First-principles data

Compound & Space group & Theory & Electronic dielectric constant & n & Refractive index anisotropy (Δn) & Below-bandgap Fresnel reflectance & Electronic contribution to the polarizability [Å³ per formula unit] \\
\hline
orthorhombic CoTi2O5 (cobalt dititanate) & Cmcm & hybrid DFT (HSE06) & 4.81 & 2.19 & 0.101 & 0.140 & 12.3 \\